Calculated properties

Compound & Space group & System & Method & Result \\
\hline
AlHg$_2$AgTe$_4$ & No. 121 & mobile electrons & HSE06 + SOC & Seebeck coefficient at 900 K and a carrier concentration of 1e+18 cm⁻³ -321 μV K⁻¹; Seebeck coefficient at 900 K and a carrier concentration of 1e+19 cm⁻³ -163 μV K⁻¹; Seebeck coefficient at 900 K and a carrier concentration of 1e+20 cm⁻³ -100 μV K⁻¹ \\
SnPdS & No. 29 & p-type carriers & HSE06 + SOC & Seebeck coefficient at 900 K and a carrier concentration of 1e+18 cm⁻³ -81 μV K⁻¹; Seebeck coefficient at 900 K and a carrier concentration of 1e+19 cm⁻³ 5 μV K⁻¹; Seebeck coefficient at 900 K and a carrier concentration of 1e+20 cm⁻³ 266 μV K⁻¹; Seebeck coefficient at 900 K and a carrier concentration of 1e+21 cm⁻³ 124 μV K⁻¹ \\